compound	space group	method	remark	net magnetic moment μ [μ_B/atom]
La3AsN	R-3	r²SCAN	the magnetic order is undecided	0.31
AgPN2	I-4m2, no. 119	r²SCAN	-	0.00
Dy4HgS2 (dysprosium mercury sulfide)	Cmcm, no. 63	r²SCAN	4f moments left out	0.00
ordered Mg0.2Zn0.8O	P21, no. 4	r²SCAN+rVV10	-	0.00
LiAgSe (lithium silver selenide)	F-43m, no. 216	r²SCAN	-	0.00
Sr9Ta5TeO24	P1, no. 1	HSE	-	0.00
KNi2AlO6	P63/m	r²SCAN+U	-	0.00
Ti4Ta3Hg2B12	P-3m1	r²SCAN	-	0.00
CsHf3N4 (cesium hafnium nitride)	P63/mmc, no. 194	r²SCAN	-	0.00
Ba6SrZnSn8O24	Amm2, no. 38	r²SCANh	-	0.00
BaOsF6 (barium osmium fluoride)	R-3, no. 148	r²SCAN	the magnetic order is undecided	0.25
Hf2FeH2 (hafnium iron hydride)	I4/mmm, no. 139	r²SCAN	-	0.00
Ba3Hf2O7 (barium hafnium oxide)	I4/mmm, no. 139	r²SCAN	-	0.00
EuGe2-type SrGe2	-	r²SCAN+rVV10	-	0.00
ZnP2 (zinc phosphide)	P42/ncm, no. 138	r²SCAN+rVV10	-	0.00
NiSiTe	P213	r²SCAN+rVV10	-	0.00
Mg2ZnO3	C2/m	r²SCAN+rVV10	-	0.00
PdPtF8 (palladium platinum fluoride)	C2, no. 5	r²SCAN+rVV10	-	0.00
Li-Zn-Ga compound LiZn4Ga	P21/m, no. 11	r²SCAN+rVV10	-	0.00
Ti3V3Ni16Si7 (titanium vanadium nickel silicide)	Fmm2, no. 42	r²SCAN	-	0.06
Zn2RuCl6	C2/m	r²SCAN+rVV10	-	0.00
Er3As5O12	P1	r²SCAN	4f moments left out	0.00
SrMgTe2 (strontium magnesium telluride)	I4/mcm, no. 140	r²SCAN+rVV10	-	0.00
MnGa3O6 (manganese gallium oxide)	P-1, no. 2	r²SCAN	-	0.00